DFT results

thortveitite-type Sc2Ge2O7 by SCAN0 → calculated minimum direct band gap 7.441 eV
BiCsSTe (R3m, no. 160) by DFT-LDA → calculated minimum direct band gap 1.377 eV